{"compound": "PtTa2Te2Se4", "space_group": "C2/m", "method": "optB88-vdW", "remark": "doubtful: it includes the strain energy of another functional's geometry", "mixing enthalpy with respect to C2/m PtTa2Se6 and C2/m PtTa2Te6 [meV atom⁻¹]": -15.56}
{"compound": "PtTa2Te3Se3", "space_group": "Cm", "method": "optB88-vdW", "remark": "doubtful: it includes the strain energy of another functional's geometry", "mixing enthalpy with respect to C2/m PtTa2Se6 and C2/m PtTa2Te6 [meV atom⁻¹]": -5.844}